Calculated properties

Calculations on Ca4H7F (P-43m) with GGA-PBEsol (remark: doubtful) yield a mean clamped-ion dielectric constant of 4.154 and a polarization-averaged long-wavelength refractive index of 2.038.